solution-phase reaction C6H6O + [TiO(OH)4]²⁻ → H2O + [TiO(C6H5O)(OH)3]²⁻ (solvent: water), ligand, in any protonation state: phenolate | DLPNO-CCSD(T)/CBS//B3LYP-D4 plus ωB97M-V/SMD solvation with no outer waters (remark: not checked against measurements, and ωB97M-V/SMD's mean absolute error on binding constants is 9.3 log units) | log K_eq at 25 °C: 3.3
the reaction Ru(C2H5)Cp(CO)2* → Ru(CH3CH)Cp(CO)2* + H* on Ru(0001) precovered with 7.5 NH per nm², 1.59 nm² cell | harmonic transition-state theory on r2SCAN+rVV10//rev-vdW-DF2 (remark: the same calculation in rev-vdW-DF2 missed its lab check on clean surfaces' barriers; the layer has a lower arrangement that the search missed; only an estimate, as no saddle converged; may be too fast, as any rise to the separated fragments isn't counted) | log10 of the forward rate constant in s⁻¹ at 200 °C: 8.1 | log10 of the forward rate constant in s⁻¹ at 300 °C: 8.9 | log10 of the forward rate constant in s⁻¹ at 400 °C: 9.5 | log10 of the reactive sticking coefficient at 300 °C, neglecting site blocking by the layer: 0.0
bare wz-ZnO(10-10), band of the antisymmetric Hf-O stretch of O bonded to Hf and three Zn (mixed with the Zn-O stretch of O bonded to Hf and three Zn; one mode per cell) at the reacting site after the step HfCl4 → HfCl3* + Cl*, 1.3 nm² cell | PBEsol (remark: not checked against measurements; the product may have lower forms; less sure, as it couples to atoms that were held) | absolute IR intensity A per cell (E-field perpendicular to the surface): 0.3 km/mol
quartz (silicon(IV) oxide) (space group P3_221), Ga–Ge defect pair (Ga_Si–Ge_Si), charge 0, spin 1/2, about C1 symmetry, nucleus: Ge with 4 O at 1.71 to 1.81 Å, part of the defect, 1.81 Å from the atom with the most spin | HSE06 (remark: HSE06, which gave the structure, may spread the hole too far; the isotropic part lacks core polarization) | germanium-73 hyperfine tensor eigenvalue closest to zero: 16.6 MHz | principal HFCC A(⁷³Ge), intermediate in magnitude: 16.8 MHz | ⁷³Ge A-tensor eigenvalue of largest magnitude: 18.0 MHz
H-terminated Si(100)-(2×1) (one H per dimer atom), band of the antisymmetric Al-C stretch of CH3 bonded to Al (one mode per cell) at the reacting site after the step Si-H* + AlMe3 → Si-AlMe2* + CH4, 1.2 nm² cell | r2SCAN+rVV10 (remark: the product may have lower forms) | average bond length for the stretching mode: 1.951 Å | axial component of the bond's Cartesian interatomic force constant: 12.2 eV/Å² | portion of the band attributable to the stated motion: 80 %
monoclinic hafnium(IV) oxide, F–Lu defect pair (F_O–Lu_Hf), on the O site with 3 Hf neighbours at a mean 2.08 Å, net spin 0 μB at charge 0 and 1 μB at charge -1 | HSE06 (remark: depends on the cell's size; such energies were too low in their lab check) | vertical electron photoionization energy of the defect in charge state -1: 1.09 eV
4H-carborundum (space group P6_3mc), As–Cl defect pair (As_Si–Cl_C), 4H polytype, charge 0, Cs symmetry | r2SCAN | ⟨d(Cl–Si)⟩ over 2 Si neighbors of the defect Cl: 2.192 Å | net integrated spin magnetization: 0 μ_B
bulk NiF2 (space group P42/mnm), etch reaction NiF2(s) + 2 PMe3(g) → NiF2(PMe3)2(g) | r2SCAN+rVV10 | overall reaction energy per removed atom: 0.35 eV
rhombohedral perovskite lanthanum aluminium oxide, Ca–N defect pair (Ca_La–N_O), in its lowest form at each charge | HSE06 (remark: its two charges lie on unlike sites or axes; not checked against measurements) | charge-state transition level (4+/3+) referenced to the VBM: 0.57 eV
product complex for the gas-phase ligand-exchange reaction SiHI2CH3 + Al(CH3)3 → SiI2(CH3)2 + AlH(CH3)2, singlet | PBE0-D3(BJ)//ωB97X-D3(BJ) (remark: not checked against measurements) | 298 K enthalpy referenced to the isolated reactants: -53.9 kJ/mol
aqueous complexation reaction In(H2PO4)2(H2O)4⁺ + H2PO4⁻ = In(H2PO4)3(H2O)3⁰ + H2O, ligand, in any protonation state: phosphate | r2SCAN-D4/SMD//B3LYP-D4 with 12 explicit outer waters (remark: the same calculation in ωB97M-V/SMD missed its lab check; the method's mean absolute error on like measurements is 2.9 log units) | binding constant expressed as log10 K at 25 °C: -1.2
a free-standing (001) film of 6 cation layers cut from monoclinic (P21/c) ZrO2, 2×1 cell, bare, doped with 2 Nd for Zr and 1 O vacancy per 54 Å² cell, dopants in the second cation layer | PBEsol on r2SCAN+rVV10 geometries (remark: not checked against measurements; includes a lasting rearrangement of the host) | solution energy of Nd taking up hexagonal Nd2O3 and giving off monoclinic ZrO2: -0.264 eV per Nd | change in E_vac(dopant side) − E_vac(far side) due to doping: -0.46 eV
antiparallel bilayer of GaSe-type AlSe midway between AbbA BaaB and AbbA CbbC stacking, sites lettered from the bottom, anions in capitals | HSE06-D3(BJ) on r2SCAN+rVV10 geometries (remark: not checked against measurements; sensitive to the layer spacing, which this method didn't relax) | E − E(AbbA BaaB): 18.64 meV per unit cell
a free-standing (-111) film of 6 cation layers cut from monoclinic (P21/c) Hf0.5Zr0.5O2, Hf and Zr in alternate planes, bare, doped with 1 La for Hf and 1 F for O per 44 Å² cell, dopants in the second cation layer | one-shot HSE06 on r2SCAN+rVV10 orbitals and geometries (remark: the same calculation in r2SCAN+rVV10 missed its lab check) | energy of segregation from the slab's innermost layers (negative when energetically favourable): -0.016 eV per La
second transition state in the aqueous oxidation of the Si-Si bond of SiH(OH)2-SiH3 (a cluster model of silicon) by peracetic acid with HF, 3 further explicit waters, etchant at 1 mol/L, its parts already together, multistep oxidation; at this point: H transfer | ωB97M-V/SMD//B3LYP-D4 | Wiberg bond index of the Si–Si bond to the leaving group: 0.91 | partial charge on the central Si from IAO population analysis: 1.20 e | partial charge on the leaving silicon from intrinsic atomic orbital analysis: 0.29 e
the gas-phase protolysis AlH(CH3)I + HI → AlHI2 + CH4 | transition-state theory with Eckart tunneling on PBE0-D3(BJ)//ωB97X-D3(BJ) (remark: the same calculation in ωB97M-V missed its lab check on rates) | base-10 logarithm of the limiting high-pressure rate constant k_∞ in cm³ molecule⁻¹ s⁻¹ at 100 °C: -13.9 | base-10 logarithm of the limiting high-pressure rate constant k_∞ in cm³ molecule⁻¹ s⁻¹ at 200 °C: -13.8 | base-10 logarithm of the limiting high-pressure rate constant k_∞ in cm³ molecule⁻¹ s⁻¹ at 300 °C: -13.7 | base-10 logarithm of the limiting high-pressure rate constant k_∞ in cm³ molecule⁻¹ s⁻¹ at 400 °C: -13.6